| Crystal | Space group | Case | Functional | Remark | Isotropic ⁹¹Zr hyperfine coupling a [MHz] |
|---|---|---|---|---|---|
| m-zirconia | - | chlorine incorporated on the oxygen sublattice neighboring niobium incorporated on the zirconium sublattice (ClO–NbZr), charge 0, spin 1, on the O site with 3 Zr at a mean 2.09 Å, about C1 symmetry, nucleus: Zr with 6 O at 2.04 to 2.26 Å and 1 Cl at 2.62 Å, 3.6 Å from the atom with the most spin | DD-PBE0 on HSE06 geometries | hardly checked against measurements for such a metal; the isotropic part is numerically unsure by about 3 MHz; the isotropic part lacks core polarization | -4.14 |
| HfZrO4 | Pc | Ta on Hf's site next to a vacancy of O, polar orthorhombic phase, Hf and Zr in alternate (001) planes, charge -2, spin 1/2, on the O site with 1 Hf and 2 Zr at a mean 2.11 Å, about C1 symmetry, nucleus: Zr with 6 O at 2.16 to 2.46 Å and 1 Ta at 2.83 Å, 2.83 Å from the atom with the most spin | DD-PBE0 on HSE06 geometries | hardly checked against measurements for such a metal; the isotropic part is numerically unsure by about 3 MHz; the isotropic part lacks core polarization | 21.4 |